{"compound": "LiS4TlZn2", "space_group": "I-4", "method": "r2SCAN+rVV10", "calculated density [g/cm³]": 4.62, "energy above the convex hull of competing phases [meV per atom]": 2, "cohesive energy (E_coh) [eV per atom]": 3.32}
{"compound": "ZnGaSbTe", "space_group": "Pmn21", "method": "r2SCAN+rVV10", "enthalpy of formation [eV per atom]": -0.35}